DFT results

[r²SCAN] Ag1 Ca4 O5 (C2/m), bands: r2scan: width W of the frontier d bands = 0.35 eV, strongest hopping in the frontier d bands = 0.073 eV, spread of the frontier d orbitals' levels = 0.00 eV
[r²SCAN] Li2 O6 Ru1 Ta1 (Pc), bands: r2scan: width W of the frontier d bands = 2.28 eV, strongest hopping in the frontier d bands = 0.332 eV, dimensions in which the strong hoppings join the ions = 2, spread of the frontier d orbitals' levels = 0.23 eV
[r²SCAN] Ba2 Mo1 O6 Zr1 (P4/mmm), bands: r2scan: width W of the frontier d bands = 1.89 eV, strongest hopping in the frontier d bands = 0.385 eV, spread of the frontier d orbitals' levels = 0.12 eV